1. KNa2YCl6 (R-3): LDA (remark: doubtful: it includes the strain energy of another functional's geometry) mixing enthalpy with respect to R3̄ K₃YCl₆ and R3̄ Na₃YCl₆ 9.080 meV/atom